DFT results

With DFT (PBE), we obtain for Cu on the Ag site in Ni$_2$AgSn (space group #166) (biaxial ε$_∥$ = +1.6% on (111), 12.5% Cu) an average DOS within approximately ±0.4 eV of the Fermi level of 0.595 states/eV per atom.
Calculations on Au$_2$Ag$_7$In$_2$Sn (space group #38) with DFT (PBEsol) yield an average distance between In and its 12 nearest neighbours of 2.991 Å.
With DFT (PBE), we obtain for the (100) face of GeSi$_5$ (space group #44) (7.8 Å layer with hydrogen surface passivation) (remark: doubtful: it includes the strain energy of another functional's geometry) a surface energy γ relative to the bulk crystal and gas-phase H$_2$ of 0.173 J/m2.
Calculations on a sheet of Tl$_2$O (space group #166) (number of layers: 2) with SevenNet-l3i5+D3(BJ) (machine-learned potential) yield a cleaving energy of 0.41 J/m2.